At the BEEF-vdW on rescaled rev-vdW-DF2 geometries level, an atomic N overlayer on Rh(100) (10.4 nitrogen atoms per square nanometer) (remark: the same calculation in rev-vdW-DF2 missed its lab check on pure metals; metastable, as a structure with two adatoms bonded lies lower) shows a mean adsorption energy per N atom (N taken from gaseous NH3 minus 3/2 H2, negative if exothermic) of 1.02 eV.